PBE gives MgZnF4 (space group Cmmm) a static dielectric constant of 6.6.